compound & symmetry & case & functional & remark & result \\
\hline
the gas-phase oxidative addition Cu(hfac) + NH3 → CuH(hfac)(NH2) & - & hfac: hexafluoroacetylacetonate & ωB97M-V on a saddle from the learned potential OrbMol-v2 & not checked against measurements; DFT didn't confirm this saddle & relative electronic energy of the TS, triplet path, referenced to infinitely separated reactants 383.9 kJ/mol \\
single W adatom on Al(111) with 0.25 ML Ta substituted into the top layer & - & - & transition-state theory on PBEsol with r2SCAN+rVV10's prefactor & not checked against measurements; the adatom is metastable, as it's lower once it enters or rearranges the surface; the added element's arrangement is assumed & adatom hop rate per path along the easy diffusion direction at 25 °C 0.00045 s⁻¹; adatom hop rate per path along the easy diffusion direction at 100 °C 0.67 s⁻¹; adatom hop rate per path along the easy diffusion direction at 250 °C 2800 s⁻¹; adatom hop rate per path along the easy diffusion direction at 400 °C 290000 s⁻¹ \\
zinc-blende-type GaN alloyed with Li and Nb at cation fractions of 16.7% and 16.7%, respectively & - & fully relaxed, single Ga32Li8Nb8N48 SQS & r2SCAN+rVV10 & - & average volume per cation 23.65 Å3 \\
gas-phase dissociative ionization e⁻ + MnCp(CO)2(N2) → Mn(CO)2(N2)⁺ + Cp + 2 e⁻ & - & - & PBE0-D3(BJ)//ωB97X-D3(BJ) & - & thermochemical onset at 0 K 10.46 eV \\
second Si–N cleavage intermediate of Si(NHSiH3)F2-NHSiH3 (SiN_x cluster model) in water with H2PO4⁻ as the attacking species & - & 3 further explicit waters, etchant at 1 mol/L, associative path; at this point: adduct & B3LYP-D4/C-PCM & - & Si–N distance to the leaving group 1.977 Å; silicon–oxygen distance in the new bond 1.669 Å; angle between the newly formed bond and the leaving-group bond 85 deg \\
hydroxylated monoclinic HfO2(-111), with 2.3 terminal OH and 2.3 bridging OH per nm² & - & gain peak (mostly the antisymmetric deformation of CH3 bonded to C; the higher in wavenumber of 2 such) in the infrared difference spectrum (after less before, reacting groups only, field normal to the surface, 20 cm-1 line width) of the step O-H* + GaEt3 → O-GaEt2* + C2H6, 1.3 nm² cell & r2SCAN+rVV10 & not checked against measurements; the product may have lower forms & IR intensity gain per cell, expressed as a single line of equal peak height 4.8 km/mol \\
F-doped ML MoS2, 2.9 nm⁻² of F on S sites & - & recoil ejection of MoF from the surface, whole MoF group kicked away from the surface along its normal, ligands shared with neighbours included, 5 Mo-S and 1 F-Mo surface bonds, Mo 1.53 Å below the topmost atom, 1.40 nm² slab cell at 0 K & r2SCAN molecular dynamics & not checked against measurements & est. post-escape outward K.E. of MoF (recoil energy 14.24 eV) 0.35 eV; est. post-escape outward K.E. of MoF (recoil energy 15.01 eV) 0.77 eV; est. post-escape outward K.E. of MoF (recoil energy 15.84 eV) 0.94 eV \\
planar-constrained hexagonal h-GaN with 12.5% of the cations replaced by Be and 12.5% by Si & - & fully relaxed, single Ga36Be6Si6N48 SQS & r2SCAN+rVV10 & - & CN_eff(N) 3.3; average first-shell bond length of N 1.865 Å \\
the reaction SiH4* + I* → SiH3* + HI* on Si-terminated hexagonal MoSi2(10-11) & - & - & harmonic transition-state theory on RPBE//rev-vdW-DF2 & the surface itself rearranges; only an estimate, as no saddle converged & log10 of the forward rate coefficient in s⁻¹ per surface site at 200 °C, for unit coverages of the reactants -4.5; log10 of the forward rate coefficient in s⁻¹ per surface site at 300 °C, for unit coverages of the reactants -1.8; log10 of the forward rate coefficient in s⁻¹ per surface site at 400 °C, for unit coverages of the reactants 0.1; lg(k_rev/s⁻¹) at 300 °C, site-normalised, unit coverages 5.0 \\
CuAu-type In0.5Ga0.5As & - & Si–vacancy complex (Si_Ga–V_In), In and Ga in alternate (001) planes (the real alloy is mostly random), charge 0, C1 symmetry, local vibrational mode: the highest of 3 & r²SCAN & - & kinetic energy distribution (KED) fraction for the Si atom in the defect 0.83; squared amplitude of the normalised mass-weighted eigenvector on one As atom at a distance of 2.40 Å from the defect Si 0.10; squared amplitude of the normalised mass-weighted eigenvector on one As atom at a distance of 2.43 Å from the defect Si 0.04; inclination to the c axis of the motion of the silicon atom in the defect 55 deg \\
tungsten mononitride & Pm-3m & Ca substituting for W, Δμi ≤ 0 and vacancy E_f ≥ 0 as the only bounds on the rich limits, no limits from other compounds & r²SCAN & not checked against measurements & heat of solution of bulk calcium at the W-rich limit 2.51 eV; heat of solution of bulk calcium at the N-rich limit 1.55 eV \\
one Zr atom on substrate-free monolayer 1H-MoTe2 with one vacant Mo site & - & - & rev-vdW-DF2 on r2SCAN+rVV10 geometries & the same calculation in r2SCAN+rVV10 missed its lab check & E_ads at the most favorable site, referenced to the isolated atom, positive for binding 10.98 eV; transition-state energy for penetration relative to the free atom -4.53 eV; energy of the most strongly bound site measured from the adatom state on the pristine sheet -8.59 eV; energy difference between the penetration transition state and an adatom on the pristine sheet, positive if the transition state is higher -2.14 eV \\
1H-WSe2 monolayer (free-standing) with two nearest-possible Se vacancies on opposite faces, plus one C atom & - & - & transition-state theory on HSE06-D3(BJ) on r2SCAN+rVV10 geometries & not checked against measurements; bonds of the sheet break open; only between two bound sites, not for getting free; rough, by a factor of ten or more; no tunnelling & log10 of the jump frequency in s⁻¹ from the landing site over the through-membrane barrier at 25 °C 8.4; log10 of the jump frequency in s⁻¹ from the landing site over the through-membrane barrier at 400 °C 11.0 \\
the reaction Cu(hfac)(vtms)* → Cu(CF3C(O)CC(CF3)O)(vtms)* + H* on Al-terminated θ-CuAl2(001) precovered with 13.7 H per nm² & - & 1.83 nm² cell, hfac: hexafluoroacetylacetonate, vtms: vinyltrimethylsilane, SiC5H12 & rev-vdW-DF2 & this method missed its lab check on clean surfaces' barriers; the surface itself rearranges; the layer rearranges into a higher form than its reference, and a lower one may exist; it may split as it lands; the barrier may be far too high, as the path may not begin at the reactant's lowest pose; may include a further rebuilding of the surface & barrier height from the adsorbed reactant to the transition state 3.14 eV \\
zinc-blende InP & F-43m & Ga on P's site, charge +3, spin 1/2, about Cs symmetry, nucleus: P with 4 In at 2.54 to 2.56 Å, 7.23 Å from the atom with the most spin, mean of 2 alike & PBEsol on HSE06 geometries & this charge is never the stable one & net unpaired spin inside the atomic Voronoi polyhedron 0.018 electrons \\
Sn(NMe2)4 adsorbed on bare bixbyite In2O3(111) & - & coverage 0.56 per nm², intact & r2SCAN+rVV10 & not checked against measurements; a bond of the surface opens & ΔE_ads (negative means binding) -3.16 eV \\